Simulation summary

compound  symmetry  case  theory  remark  result
Rb3Na6Sb2AsO12  I222  -  DFT-r2SCAN  -  ρ_calc 3.791 g/cm^3; ⟨dNN⟩ 2.076 Å; lattice constant a 5.888 Å; unit-cell parameter b 7.620 Å; cell length c 17.67 Å; average distance d_avg from Sb to the 4 nearest atoms 1.891 Å
o-thulium manganite  -  -  DFT-r2SCAN  doubtful: it includes the strain energy of another functional's geometry  enthalpy of formation -2.96 eV per atom
ordered SrMg0.5Zn0.5  Fm-3m  -  DFT-r2SCAN  -  lattice constant a 8.088 Å; ρ_calc 3.326 g/cm^3; ⟨dNN⟩ 3.502 Å; shortest interatomic contact 3.502 Å
Y8Ag2Ga  -  (100) thin film, about 8 Å thick (on the ordered crystal's own axes), with Cu for the outermost Ag  DFT (LDA)  -  vacuum work function 3.30 eV
MgZn6Se5Te2  R3m  neutral Se vacancy (site 3 of 5), 42-atom cell  DFT-r2SCAN  -  average outward breathing displacement of the defect's nearest neighbours -0.272 Å; maximum change in position of a host atom 0.662 Å
copper tungstate  P2_1/c  (001) slab, 10.5 Å film  DFT-r2SCAN  not the ground state  maximum atom-resolved spin moment 0.695 μB
Mg3Ir2PtIn3  P-62m  (10-10) slab, 19.7 Å film  DFT-r2SCAN  -  electronic DOS in a window of about ±0.2 eV centered on the Fermi energy 0.389 states/eV per atom
BaOsFeO6  P312  (11-20) surface, 7.6 Å film  DFT-HSE06  -  EA 5.15 eV
Sc6Al2O  Fm-3m  -  SevenNet-0 (machine-learned potential)  -  speed of sound (longitudinal, polycrystalline) 6.658 km s⁻¹; speed of sound (shear waves, polycrystal) 3.304 km s⁻¹; Debye temperature (elastic) 416.6 K
Sr3RuC4  C2/m  (010) surface, 3.7 Å film  DFT-HSE06  -  calculated min. direct gap 1.022 eV
LaAu2ZnGa  I-4m2  -  PET-OMat-S (machine-learned potential)  doubtful: it relaxed to a cell whose proportions differ from the given one's by over 8%  bulk modulus 83 GPa
Ge9Si2C  P3m1  bismuth at the silicon position (site 2 of 2), 1 in 6  N12  -  electronic DOS in a window of about ±0.4 eV centered on the Fermi energy 0.147 states/eV per atom